## In2Te3 (R-3c)
r2SCAN results
ρ: 6.204 g/cm^3
avg. NN distance r_NN: 2.928 Å
length of lattice vector a: 7.494 Å
lattice constant c: 20.22 Å
avg. NN distance at the In site (6 neighbors): 2.998 Å
experiment: In2Te3 (α, ordered-vacancy zincblende type, F-43m): density 5.79 g/cm³ (probably mixture of two ordered phases)

## CuNiZn2 (P4/mmm)
r2SCAN results
ρ: 8.761 g/cm^3
avg. NN distance r_NN: 2.523 Å
length of lattice vector a: 3.799 Å
lattice constant c: 3.322 Å
avg. NN distance at the Cu site (8 neighbors): 2.523 Å

## CaNiSi2 (R3m)
r2SCAN results
ρ: 3.623 g/cm^3
avg. NN distance r_NN: 2.491 Å
length of lattice vector a: 3.861 Å
lattice constant c: 16.50 Å
avg. NN distance at the Ca site (11 neighbors): 3.163 Å

## ordered SnS0.4Se0.6 (R-3m)
r2SCAN results
ρ: 5.683 g/cm^3
avg. NN distance r_NN: 2.960 Å
length of lattice vector a: 4.198 Å
lattice constant c: 51.37 Å
avg. NN distance at the Sn site (6 neighbors): 2.968 Å